Calculated properties

According to r²SCAN, GeRuSe in Pmn21, no. 31 has a G of 97.3 GPa, a Young's modulus E of 237 GPa, a Poisson's ratio σ of 0.22, a D_calc of 8.07 g cm⁻³, a bulk modulus of 137 GPa and a universal anisotropic index of 0.38. At the r2SCAN+rVV10 level, C8H12FeKN8 in C2/c, no. 15 shows a Pugh ratio (K/G) of 1.69, a longitudinal sound velocity of 4.08 km/s, a sound velocity vT (shear mode) of 2.34 km/s, an average elastic wave velocity vm of 2.60 km/s, a Debye temperature of 348 K and an amorphous limit of the lattice thermal conductivity of 0.98 W/m·K. At the r2SCAN+rVV10 level, Cl8Cu2OsTl in P-1, no. 2 shows a net spin moment of 0.0 Bohr magnetons per atom. According to r2SCAN+rVV10, AsCl6CsPb in P312, no. 149 has a zz component of the As electric-field-gradient tensor in its principal axis system of 0.186 ×10²¹ V/m², an As-site field-gradient asymmetry parameter of 0.00, a size of the As NMR quadrupolar coupling CQ of 1.40 MHz, a highest nuclear quadrupole resonance frequency of arsenic of 0.700 MHz, a zz component of the Cl electric-field-gradient tensor in its principal axis system of 11.6 ×10²¹ V/m² and a Cl-site field-gradient asymmetry parameter of 0.62.